Compound & System & Theory & Remark & Isotropic ¹⁷O hyperfine coupling [MHz] & Principal ¹⁷O hyperfine value (smallest in size) [MHz] & Principal ¹⁷O hyperfine value (middle in size) [MHz] & Principal ¹⁷O hyperfine value (largest in size) [MHz] \\
\hline
reduced-density amorphous InGaZnO4 (ρ = 5.53 g cm⁻³) & O atom (neighbours Zn at 1.96 Å (which has 4 O), In at 2.10 Å (4 O), In at 2.28 Å (5 O), In at 2.33 Å (5 O); 2.72 Å from the defect) at an O vacancy (charge +1; the missing O was bonded to 4 In; nearest metals In at 2.2 Å, In at 2.3 Å, In at 2.5 Å, In at 2.5 Å and Ga at 3.5 Å) & HSE06 on r2SCAN geometries & not checked against measurements; a learned potential made the glass; this form is never the stable one in HSE06 & -58.8 & -48.9 & -49.1 & -78.3 \\